First-principles data

CCSD(T)//ωB97X-D3(BJ) run on gas-phase dissociation ScCl2(NHMe) → ScCl2 + NHMe (remark: not checked against measurements) finished: bond strength (BDE, 0 K) = 4.49 eV